shorted metal-ferroelectric-metal structure of Pca2_1 HfO2(001) with W(110) as top and bottom electrodes, 8 cation planes thick, bcc W strained to fit the film, abrupt single-domain model, polarization counted from cubic fluorite, with 1 O added for each outermost cation at its top interface, polarized toward the top interface / r2SCAN+rVV10 (remark: not checked against measurements) / ΔΦBn (top interface, vs. stoichiometric interface) -0.59 eV
ferroelectric Pca2_1 ZrO2(001) film sandwiched between Ti-terminated TiN(111) electrodes under short-circuit conditions, 8 cation planes thick, rock-salt TiN strained to fit the film, abrupt single-domain model, polarization counted from cubic fluorite, with 1/2 O removed for each outermost cation at its top interface, polarized toward the top interface / PBEsol on r2SCAN+rVV10 geometries (remark: not checked against measurements; a band edge is near the Fermi level in r2SCAN+rVV10, so carriers may spill into the film; electrons in the film probably pin an interface's barrier; a band edge is near the Fermi level in r2SCAN+rVV10, so carriers may spill into the film in the reference capacitor; electrons in the film probably pin an interface's barrier in the reference capacitor) / ΔΦBn (top interface, vs. stoichiometric interface) -0.03 eV
shorted metal-ferroelectric-metal structure of Pca2_1 ZrO2(111) with Ru(0001) as top and bottom electrodes, 6 cation planes thick, hcp Ru strained to fit the film, abrupt single-domain model, polarization counted from cubic fluorite, with 1/2 O removed and 1/2 F added for each outermost cation at its top interface, polarized toward the top interface / RPBE on r2SCAN+rVV10 geometries (remark: not checked against measurements) / ΔΦBn (top interface, vs. stoichiometric interface) -0.11 eV
a shorted capacitor of polar (Pca21) HfO2 (111) between Ru(0001) electrodes, 6 cation planes thick, hcp Ru strained to fit the film, abrupt single-domain model, polarization counted from cubic fluorite, with 1/2 O removed and 1/2 F added for each outermost cation at its top interface, polarized away from the top interface / r2SCAN+rVV10 (remark: not checked against measurements) / ΔΦBn (top interface, vs. stoichiometric interface) -0.25 eV
shorted metal-ferroelectric-metal structure of Pca2_1 Hf0.5Zr0.5O2(001) with W(110) as top and bottom electrodes, d = 8 cation planes, ordered, bcc W strained to the film, ideal abrupt interfaces, one domain, P counted from cubic fluorite, top interface with Ta in place of all outermost cations and 1/2 extra O per outermost cation, polarized away from the top interface / PBEsol on r2SCAN+rVV10 geometries (remark: not checked against measurements) / ΔΦBn (top interface, vs. stoichiometric interface) 0.45 eV
shorted metal-ferroelectric-metal structure of Pca2_1 Hf0.5Zr0.5O2(001) with Mo(110) as top and bottom electrodes, 8 cation planes thick, ordered alloy, bcc Mo strained to fit the film, abrupt single-domain model, polarization counted from cubic fluorite, with Nb in place of all the outermost cations and 1/2 O added for each outermost cation at its top interface, polarized toward the top interface / PBEsol on r2SCAN+rVV10 geometries (remark: not checked against measurements) / ΔΦBn (top interface, vs. stoichiometric interface) 0.25 eV
shorted metal-ferroelectric-metal structure of Pca2_1 ZrO2(001) with Mo(110) as top and bottom electrodes, 8 cation planes thick, electrodes of bcc molybdenum strained to match the film, sharp single-domain model, polarization counted from cubic fluorite, 1/2 O removed and 1/2 N added for every outermost cation at the top interface, polarized toward the top interface / TASK on r2SCAN+rVV10 geometries (remark: not checked against measurements) / ΔΦBn (top interface, vs. stoichiometric interface) -0.92 eV
shorted MFM stack of RuAl(110)/o-Hf0.5Zr0.5O2(001) (Pca21)/RuAl(110), 8 ML (cation planes), ordered, CsCl-type RuAl strained in-plane to the film, sharp interfaces, single domain, cubic-fluorite reference for P, 1/2 extra N per terminal cation at the top interface, P away from the top interface / RPBE on r2SCAN+rVV10 geometries (remark: not checked against measurements) / ΔΦBn (top interface, vs. stoichiometric interface) 0.11 eV
ferroelectric Pca2_1 Hf0.5Zr0.5O2(001) film sandwiched between Ti-terminated TiN(111) electrodes under short-circuit conditions, 8 cation planes thick, ordered alloy, rock-salt TiN strained to fit the film, abrupt single-domain model, polarization counted from cubic fluorite, with 1/2 O removed and 1/2 N added for each outermost cation at its top interface, polarized away from the top interface / r2SCAN+rVV10 (remark: not checked against measurements; the film became distorted at an interface; the reference film became distorted at an interface) / ΔΦBn (top interface, vs. stoichiometric interface) 0.19 eV
MFM capacitor at 0 V (ferroelectric: Pca21 Hf0.5Zr0.5O2 (111), both electrodes: Rh (111)), 6 cation planes thick, ordered alloy, fcc Rh strained to fit the film, abrupt single-domain model, polarization counted from cubic fluorite, with 1/2 O added for each outermost cation at its top interface, polarized toward the top interface / LDA on r2SCAN+rVV10 geometries (remark: not checked against measurements) / ΔΦBn (top interface, vs. stoichiometric interface) 0.61 eV
WZ AlN(0001) between (0001)-oriented ruthenium plates with no voltage across them, 8 cation planes thick, hcp Ru strained to fit the film, abrupt single-domain model, with 2/3 N added for each outermost cation at its top interface, polarized toward the top interface / LDA on r2SCAN+rVV10 geometries (remark: not checked against measurements; sensitive to the k-mesh in the reference capacitor) / ΔΦBn (top interface, vs. stoichiometric interface) -0.16 eV
wurtzite AlN(0001) film sandwiched between Ti-terminated TiN(111) electrodes under short-circuit conditions, 8 cation planes thick, rock-salt TiN strained to fit the film, abrupt single-domain model, with 1/3 N added for each outermost cation at its top interface, polarized away from the top interface / RPBE on r2SCAN+rVV10 geometries (remark: not checked against measurements; sensitive to spin in the reference capacitor) / ΔΦBn (top interface, vs. stoichiometric interface) 0.73 eV